DFT results

We ran r²SCAN+rVV10 on Ca2BaP2 (space group P-3m1) and found that its effective mass of conduction electrons within the a–b plane is 0.56 m₀ and its effective mass of electrons along the crystallographic c axis is 0.81 m₀.
We ran r2SCAN on Pd6UNa (space group P4/mmm) and found that its computed energy gap including spin-orbit interaction is 0.00 eV.